First-principles data

formula; symmetry; case; method; calculated maximum bandgap in the neighbourhood of the Fermi energy [eV]; calculated energy separation between the highest filled and lowest empty states [eV]
MgSn2SSe2; P-3m1; neutral V_S center, calculated in a cell of 24 atoms; DFT-r2SCAN; 0.454; 0.454
ScIn4GaN6; P3m1; -; r2SCAN+rVV10; 0.722; 0.722
PbMg2S3O12; P63/m; neutral V_Mg center, calculated in a cell of 36 atoms; HSE06@PBE; 4.521; 2.412
In2Ga4Se3S3; Cm; Si substituting for Ga (next to 1 In, 2 S and 1 Se), 12.5% Si; PBE+D3(BJ); 0.582; 0.000